Simulation summary

Formula & Space group & Case & Method & Mean nearest-neighbour (NN) separation for lead [Å] & Mean nearest-neighbour (NN) separation for tin [Å] \\
\hline
PbSnSTe & Pm, no. 6 & 1 + 1 superlattice & PBE & 2.800 & 2.750 \\